Computed values

Task: estimate the RPBE on r2SCAN geometries result for the recoil ejection of F from the surface of Si(111), with one H on each top Si atom, then modified (H replaced by F: 7.8 per nm²) (kick along the outward normal to the F atom, which has 1 F-Si bond to the surface and is outermost, 1.15 nm² cell at 0 K) (remark: the same calculation in r2SCAN missed its lab check on differences between elements' cohesive energies).
Answer: E_removal (neutral F to infinite separation, unrelaxed) 5.50 eV